{"compound": "UBr₂Cl", "space_group": "P2₁/m", "method": "r2SCAN+rVV10", "volume per atom [Å³ per atom]": 28.5}